First-principles data

LiAuH2 [R-3m], (11-20) surface, 7.8 Å film by optB86b-vdW (remark: doubtful: it includes the strain energy of another functional's geometry) => surface energy 0.51 J/m²